{"formula": "orthorhombic intermetallic CoRhAg14", "sg": "Cmmm", "xc": "DFT (LDA)", "electronic density of states near the Fermi level (within about 0.4 eV) [states/eV per atom]": 0.595, "spin polarization P close to the Fermi level [%]": -40.41, "maximum local spin moment [μB]": 1.625}